Computed values

With HISS, we obtain for AlCl3 (C2/m) a theoretical electronic band gap at the HISS level of 7.36 eV and a theoretical HISS minimum direct gap minus fundamental gap of 0.09 eV. With HISS, we obtain for MgCdS2 (P-4m2) a theoretical electronic band gap at the HISS level of 3.65 eV and a theoretical HISS minimum direct gap minus fundamental gap of 0.00 eV.